crystal  system  theory  ground-state Bader charge of B [e]
wurtzite gallium mononitride  Be$_{\mathrm{i}}$-B$_{\mathrm{Ga}}$ complex, charge 0, atom: B with 3 N at 1.44 to 1.52 Å and 1 Be at 2.00 Å, part of the defect  r²SCAN  2.14